DFT results

formula; system; functional; remark; result
O_i point defect near the interface of a-ZrO2 on a-Al2O3; 1.2 Å from interface 2 inside amorphous Al2O3, coordinated by 1 Al + 1 O + 1 Zr in the 0 charge state and by 2 Al + 1 Zr in the -2 state; DFT-HSE06; "one site in one model; a metastable level; the defect moves or rebonds away from this site; not converged with the cell's size; its depth differs with its charge; this method missed its lab check"; "transition level above valence band of amorphous ZrO2 (-1/-2) 1.73 eV; transition level below conduction band of amorphous ZrO2 (-1/-2) 3.34 eV; transition level above valence band of amorphous Al2O3 (-1/-2) 1.37 eV; transition level below conduction band of amorphous Al2O3 (-1/-2) 4.07 eV"
oxygen vacancy with incorporated nitrogen near the interface between amorphous ZrO2 and the amorphous SiO2 beneath it; 0.3 Å into the a-ZrO2 from interface 1; TASK; "one site in one model; one charge is only metastable; the glass itself may hold the carrier; the defect moves or rebonds away from this site; includes a wider rearrangement of the stack; the same calculation in HSE06 missed its lab check"; transition level above valence band of amorphous ZrO2 (+4/+3) -0.69 eV